1. reaction Ru(hfac)2(CO)2* + O* → Ru(hfac)2(CO)* + CO2* on Ru(0001), hfac: hexafluoroacetylacetonate: harmonic transition-state theory on rev-vdW-DF2 (remark: this method missed its lab check on barriers; a lower path, on which other bonds change too, may exist) log10 k_fwd (s⁻¹ per site, unit coverages) at 200 °C -7.7, log10 k_fwd (s⁻¹ per site, unit coverages) at 300 °C -4.0, log10 k_fwd (s⁻¹ per site, unit coverages) at 400 °C -1.4, log10 of the site-normalized backward rate constant in s⁻¹ at unit coverages, 300 °C -6.2
2. elementary step CH3CH* + O* → CH2CH* + OH* on Ir(100): harmonic transition-state theory on rev-vdW-DF2 (remark: this method missed its lab check on barriers) log10 k_fwd (s⁻¹ per site, unit coverages) at 200 °C 4.4, log10 k_fwd (s⁻¹ per site, unit coverages) at 300 °C 5.8, log10 k_fwd (s⁻¹ per site, unit coverages) at 400 °C 6.8, log10 of the site-normalized backward rate constant in s⁻¹ at unit coverages, 300 °C 1.2
3. elementary step RhCl3* → RhCl2* + Cl* on CH3-covered Rh(111) with 7.0 preadsorbed CH3 per nm², 1.01 nm² of surface per periodic cell: harmonic transition-state theory on r2SCAN+rVV10//rev-vdW-DF2 (remark: the same calculation in rev-vdW-DF2 missed its lab check on clean surfaces' barriers; the saddle has no imaginary mode on a rigid slab; the slab's lower magnetic state isn't used; may be too fast, as any rise to the separated fragments isn't counted) log10(kf/s⁻¹) at 200 °C 5.1, log10(kf/s⁻¹) at 300 °C 6.3, log10(kf/s⁻¹) at 400 °C 7.2, log10(reaction probability per collision from the gas) at 300 °C, site blocking by the layer ignored 0.0
4. transfer of an H atom from adsorbed Mo((CH3)3CN)2(N(CH3)2)2 to the Mo(321) surface, giving Mo(CH3C(CH2)(CH3)N)((CH3)3CN)(N(CH3)2)2* + H*, with 7.8 O atoms per nm² already adsorbed, 1.67 nm² of surface per periodic cell: harmonic transition-state theory on rev-vdW-DF2 (remark: this method missed its lab check on clean surfaces' barriers; the layer rearranges into a higher form than its reference, and a lower one may exist; it may split as it lands; may be too fast, as any rise to the separated fragments isn't counted) log10(kf/s⁻¹) at 200 °C 6.4, log10(kf/s⁻¹) at 300 °C 7.6, log10(kf/s⁻¹) at 400 °C 8.4